Calculated properties

MACE-MPA-0 (machine-learned potential) run on Ni3In2Bi2(001) slab [#12], 15.7 Å film finished: specific surface energy = 0.6 J m⁻²
DFT-PBE run on diaspore (HAlO2) [Pnma], (010) surface, 7.1 Å film finished: electron affinity χ = 2.6 eV
DFT-r2SCAN run on MgYTl [#189], aluminum replacing magnesium, 11.1% Al finished: a-axis length = 7.516 Å, c lattice constant = 4.610 Å, avg. dopant–NN distance (12 neighbors) = 3.258 Å, ΔV/V (per-atom volumes) = -0.703 %
PET-OMat-S+D3(BJ) (machine-learned potential) run on ZnSiN2 (zinc silicon nitride) [#160], neutral missing nitrogen atom (next to 3 Si and 1 Zn), 28-atom cell, from the pure elements finished: defect formation enthalpy ΔHf = 4.5 eV
MACE-MPA-0+D3(BJ) (machine-learned potential) run on Sc2Te3 (scandium sesquitelluride) [#166], neutral missing tellurium atom (3-fold site), 35-atom cell, Te-rich finished: defect formation enthalpy ΔHf = 2.6 eV
DFT-r2SCAN run on ordered GaSe0.75S0.25 [#156], germanium replacing gallium (site 3 of 4), under -2.4% of biaxial strain in the (0001) plane, 1 in 16 (remark: doubtful: the moment doesn't fit the electron count, so bands are partly filled on this k-mesh) finished: total spin moment per cell = 0.562 μB, maximum local spin moment = 0.094 μB
DFT-PBEsol run on low cristobalite (silicon(IV) oxide), (100) surface, 10.1 Å film finished: average distance from each atom to its closest neighbor = 1.584 Å, film thickness (nucleus to nucleus) = 9.255 Å, minimum distance between any two atoms = 1.531 Å
PET-MAD-S 1.6 (machine-learned potential) run on YSi2 (yttrium disilicide) [#191] finished: formation energy from the elements = -0.6 eV/atom
HSE06@PBE run on Ga2PAs [P3m1], (11-20) surface, 3.9 Å film finished: ionisation energy = 6.1 eV
DFT-PBEsol run on SnSi3C2Ge2 [P3m1], Sb substituting for Sn, 1 in 4 finished: substitution energy E_sub = 1.4 eV
DFT-PBEsol run on LuGa3 [Pm-3m], neutral Ga vacancy, 32-atom cell (remark: doubtful) finished: density of states N(E) averaged over approximately EF ± 0.4 eV = 0.360 states/eV per atom
PET-OMAD-S (machine-learned potential) run on Ru2Ir(001) slab [#12], 12.5 Å film finished: specific surface energy = 3.3 J m⁻²
DFT-PBE run on Fe4Co(001) slab [#139], 21.4 Å film finished: electron work function = 3.9 eV
DFT-PBEsol run on ordered Ge0.75Si0.25 [#2] finished: calculated largest energy gap near the Fermi level = 0.283 eV, calculated energy separation between the highest filled and lowest empty states = 0.283 eV
MACE-MPA-0 (machine-learned potential) run on tetragonal bismuth(III) oxyiodide [#129] (remark: doubtful: it includes the strain energy of another functional's geometry) finished: formation energy from the elements = -1.1 eV/atom
r2SCAN+D3(BJ) run on 3C-carborundum(110) slab [#216], 4.6 Å film, hydrogen-capped (remark: doubtful: it includes the strain energy of another functional's geometry) finished: surface energy referenced to the bulk and molecular H2 = 0.118 J m⁻²